DFT results

| formula | case | functional | remark | result |
|---|---|---|---|---|
| amorphous oxide of In and Ga in the atomic ratio 1:5 | Ga atom (with a share of the trapped electrons; neighbours O at 1.93, 1.94 and 2.00 Å; nearest metal Ga at 2.41 Å; 2.58 Å from the defect) at interstitial H (charge -1; as a hydroxyl; nearest metals Ga at 2.3 Å, Ga at 2.5 Å, Ga at 2.6 Å, Ga at 2.7 Å and Ga at 2.9 Å) | LAK ΔSCF on r²SCAN geometries | not checked against measurements; a learned potential made the glass; metals trap two of the electrons, and in HSE06 such forms are almost never as stable as charge +1; includes a lasting rearrangement of the glass; without the cell's charged background, about 0.2 eV higher per unit of positive charge | EB(Ga 2p) − ⟨EB(Ga 2p, defect-free film)⟩ -0.46 eV |
| β-gallium sesquioxide | P at the O position, 3-fold Ga-coordinated O site, mean distance 1.87 Å, total magnetic moment 1 μB for q = +2 and 0 μB for q = +1, metastable configuration for q = +2 | r2SCAN | one charge is never the lowest (negative U); such values missed their lab check | ħΩ (charge +2, +2/+1 configuration coordinate) 30 meV; E(q = +1, Req of q = +2) − E(q = +1, Req of q = +1) 1.01 eV; S (q = +1, from the q = +2 geometry) 25; ħΩ (charge +1, +2/+1 configuration coordinate) 34 meV; emission FWHM at 0 K for electron capture in charge state +2 0.53 eV |
| reaction AlH2(dmap)* → AlH2* + dmap* on Al/Cu-terminated θ-CuAl2(101) | dmap: 1-dimethylamino-2-propoxide | harmonic transition-state theory on optB88-vdW//rev-vdW-DF2 | the same calculation in rev-vdW-DF2 missed its lab check on barriers; the barrier may be far too high, as the path may not begin at the reactant's lowest pose; DFT didn't follow the whole path | base-10 logarithm of the per-site reverse rate constant in s⁻¹ at 300 °C and unit coverages 7.3; log10 of the reactive sticking coefficient at 300 °C 0.0 |
| I2 adsorbed on Si-terminated MnP-type RhSi(011) (axes b < a < c) precovered with 8.8 Cl per nm² | 1.58 nm² cell | r²SCAN+rVV10//rev-vdW-DF2 | the same calculation in rev-vdW-DF2 missed its lab check on clean surfaces; an adsorbed state may be short-lived | adsorption energy difference from the bare surface (positive if weaker) 0.53 eV |